First-principles data

Task: estimate the r²SCAN+D3(BJ) result for a sheet of ScBiTe3 (R3m) (2 layers) (remark: doubtful).
Answer: electron affinity 5.76 eV

Task: estimate the WC result for a (001) slab of ordered Cd0.5Hg0.5Te (about 12 Å thick (on the ordered crystal's own axes)).
Answer: electron affinity 3.77 eV

Task: estimate the DFT-r2SCAN result for a (11-20) slab of HgS2Sn (P-3m1) (9.1 Å film).
Answer: electron affinity 4.67 eV

Q: What does DFT-PBEsol give for the (010) surface of Mg2CdO3 (Cc) (15.1 Å film)?
A: The electron affinity is 3.97 eV.

Task: estimate the DFT-PBEsol result for a sheet of Mg2SeI2.
Answer: electron affinity 3.54 eV

Q: What does DFT-r2SCAN give for a (11-20) slab of InScSe2 (R3m) (3.8 Å film)?
A: The electron affinity is 3.56 eV.

Q: What does DFT (LDA) give for a (100) slab of Al3Ga2InP6 (C2) (17.6 Å film)?
A: The electron affinity is 4.52 eV.

Task: estimate the r²SCAN+D3(BJ) result for a sheet of Sn3GeSSe7 (Cm) (1 layer) (remark: doubtful).
Answer: electron affinity 5.40 eV

Q: What does DFT-HSE06 give for a (100) slab of PbS5Sr4 (I4/mmm) (4.2 Å film)?
A: The electron affinity is 2.04 eV.

Q: What does DFT-PBEsol give for a (111) slab of vacancy-ordered double perovskite cesium tellurium chloride (18.1 Å film)?
A: The electron affinity is 3.39 eV.

Q: What does DFT-HSE06 give for a (001) slab of sodium bifluoride (NaHF2) (Pnnm) (10.3 Å film)?
A: The electron affinity is 1.08 eV.

Task: estimate the DFT-r2SCAN result for a (010) slab of As2In3Sb (Cmc21) (11.4 Å film).
Answer: electron affinity 4.17 eV

Q: What does DFT-PBEsol give for a (100) slab of BeSe4Zn3 (I-42m) (11.0 Å film)?
A: The electron affinity is 4.96 eV.

Q: What does DFT-HSE06 give for a two-dimensional crystal of BrClZr?
A: The electron affinity is 3.72 eV.

Q: What does DFT-r2SCAN give for a (100) slab of gallium diiodide (GaI2) (C2) (16.5 Å film)?
A: The electron affinity is 3.84 eV.

Q: What does rVV10 give for a two-dimensional crystal of indium sulfide (In2S3) (Pbam) (1 layer)?
A: The electron affinity is 4.77 eV.

Task: estimate the DFT-r2SCAN result for a (11-20) slab of CuMgP2Y (P3m1) (4.0 Å film).
Answer: electron affinity 2.72 eV

Task: estimate the r²SCAN+D3(BJ)-ATM result for a (010) slab of Ba5Bi2O2 (C2/m) (5.5 Å film).
Answer: electron affinity 1.89 eV

Task: estimate the DFT (LDA) result for a (010) slab of HfSe3Tl2 (P21/m) (4.0 Å film).
Answer: electron affinity 3.80 eV

Q: What does DFT-r2SCAN give for a two-dimensional crystal of F12NiTa2 (P-1) (1 layer)?
A: The electron affinity is 4.95 eV.

Q: What does DFT-HSE06 give for a (010) slab of GaO5SrTa (C2/c) (9.2 Å film)?
A: The electron affinity is 3.64 eV.

Q: What does r²SCAN+rVV10 give for a two-dimensional crystal of GaRhSe3 (P21/m) (3 layers)?
A: The electron affinity is 4.75 eV.

Task: estimate the HISS result for a (100) slab of Cl5Fr2OTa (I4mm) (10.6 Å film).
Answer: electron affinity 3.46 eV

Q: What does HISS+SOC give for a (010) slab of GaN4ScY2 (C2/m) (8.1 Å film)?
A: The electron affinity is 1.87 eV.

Task: estimate the AM05 result for a (100) slab of Cd4MgS3Te2 (I-4m2) (6.5 Å film).
Answer: electron affinity 3.79 eV

Task: estimate the DFT-r2SCAN result for a two-dimensional crystal of AuHS (Aem2) (1 layer).
Answer: electron affinity 2.57 eV

Task: estimate the MS-B86bl result for a (100) slab of CdC4N2H4Cl2 (C2/m) (17.3 Å film).
Answer: electron affinity 3.70 eV

Task: estimate the DFT-HSE06 result for a (010) slab of BiCuPdSe3 (P212121) (7.9 Å film).
Answer: electron affinity 4.74 eV

Q: What does DFT-HSE06 give for a (010) slab of HgSeTe4Zn4 (Cm) (8.6 Å film)?
A: The electron affinity is 3.45 eV.

Q: What does DFT-r2SCAN give for a (010) slab of double perovskite IrLa2O6Zn (11.5 Å film)?
A: The electron affinity is 4.54 eV.

Q: What does DFT-r2SCAN give for a (001) slab of ordered PbSe0.8Te0.2 (Immm) (10.9 Å film)?
A: The electron affinity is 4.37 eV.

Task: estimate the DFT-r2SCAN result for a (100) slab of sodium iodate (NaIO3) (Pnma) (9.6 Å film).
Answer: electron affinity 3.23 eV